{"compound": "α-cristobalite SiO2(101) with 4.9 F per nm²", "system": "etch step (*O)SiF3 + CF4(g) → *OCF3 + SiF4(g) (CF4 breaking the last Si-O back bond; once the site has reacted with 2 HF), 1.63 nm² cell", "method": "HSE06-D3(BJ)//r²SCAN+rVV10", "calculated HOMO–LUMO gap of the thin slab before the step, including surface states [eV]": 8.10, "E_HOMO (slab, before reaction, vs. vacuum) [eV]": -10.12, "lowest unoccupied level of the slab relative to the vacuum level before reaction [eV]": -2.02, "calculated HOMO–LUMO gap of the thin slab at the transition state, including surface states [eV]": 3.80, "calculated thin-slab band gap including surface states after the reaction step and removal of any gaseous product [eV]": 8.12, "highest occupied orbital energy ε_HOMO of the slab relative to E_vac (post-step, any volatile product removed) [eV]": -10.1}
{"compound": "Ru", "space_group": "P63/mmc", "system": "(6-1-50) surface, unreconstructed, terrace ending in a close pair of planes, vicinal to (10-10), lowest-energy edge termination in PBEsol, whose least coordinated atom is Ru with 7 neighbours", "method": "LDA on rescaled PBEsol geometries", "remark": "not checked against measurements", "E_vac − EF [eV]": 5.00, "lab value": "Ru (hcp, P63/mmc): work function = 4.8 eV (polycrystal)"}
{"compound": "perovskite SrTiO3 with 1 Al for Ti and 1 Nb for Ti in 4 formula units", "system": "lowest arrangement found, stress-free, space group P4/m", "method": "PBEsol", "remark": "not checked against measurements", "min. optical phonon freq. at Γ (20 atoms/cell, no NAC) [cm-1]": 77, "maximum optical phonon frequency at Γ (20-atom cell, LO–TO splitting neglected) [cm-1]": 834}
{"compound": "reaction MoO2(acac)2(g) + 3 H2O(g) → Mo(s) + 1/2 C2H4(g) + 9 HCHO(g)", "system": "acac: acetylacetonate", "method": "rev-vdW-DF2", "remark": "this method missed its lab check, putting depositions too far uphill", "reaction energy (electronic) [eV]": 11.94, "reaction Gibbs energy at 200 °C with all gaseous species at partial pressures of 1 bar [eV]": 6.81, "reaction Gibbs energy at 300 °C with all gaseous species at partial pressures of 1 bar [eV]": 5.90, "reaction Gibbs energy at 400 °C with all gaseous species at partial pressures of 1 bar [eV]": 5.01}
{"compound": "interstitial O near the interface of amorphous Al2O3 on amorphous InGaZnO4", "system": "3.9 Å into the amorphous InGaZnO4 from interface 1, bonded to 1 Ga + 2 O at charge +2, bonded to 1 Ga + 2 In at charge -2", "method": "HSE06", "remark": "one site in one model; the glass itself may hold the carrier; this method missed its lab check", "defect level (0/-2) above EV of a-InGaZnO4 [eV]": 1.75, "(0/-2) charge transition level below the CBM of amorphous InGaZnO4 [eV]": 0.87, "defect level (0/-2) above EV of a-Al2O3 [eV]": 1.33, "(0/-2) charge transition level below the CBM of amorphous Al2O3 [eV]": 4.11}
{"compound": "β-Si3N4(0001) with 6.0 NH2 and 6.0 NH per nm²", "system": "gain peak (mostly the antisymmetric deformation of CH3 bonded to N) in the infrared difference spectrum (after less before, reacting groups only, field normal to the surface, 20 cm-1 line width) of the step N-H* + SiMe2(NMe2)2 → N-SiMe(NMe2)2* + CH4, 1.5 nm² cell", "method": "r²SCAN+rVV10", "remark": "not checked against measurements; the product may have lower forms", "increase in infrared intensity per cell (equivalent single line of the same height) [km/mol]": 17}
{"compound": "near-interface indium dangling bond (backed by two phosphorus atoms and one oxygen atom) in a stack of Al2O3 on indium-terminated InP(001)", "system": "InP side, 0.4 Å from interface 1, i.e. the upper (001) face of InP with cation termination meeting Al2O3", "method": "HSE06", "remark": "one site in one model; includes a wider rearrangement of the stack; this method failed its lab check on Si and SiC; includes rebonding", "trap energy ET − Ev in InP band-edge reference, vertical transition 0 → +1 [eV]": 0.51, "E_rel (q: 0 → +1, after the vertical transition) [eV]": 0.81, "1D configuration coordinate offset ΔQ, charge states +1/0 [amu^½ Å]": 15.9}
{"compound": "gaseous IrH(CO)4⁺", "system": "doublet, cation of: tetracarbonylhydridoiridium", "method": "ωB97X-D3(BJ)", "Hirshfeld charge on Ir [e]": 0.20, "Hirshfeld charge on H [e]": 0.01, "lowest Hirshfeld charge on any carbonyl ligand [e]": 0.19, "most positive carbonyl ligand charge (Hirshfeld) [e]": 0.20, "integrated spin density on the Ir atom (Hirshfeld partitioning)": 0.68, "integrated spin density on the H atom (Hirshfeld partitioning)": 0.01}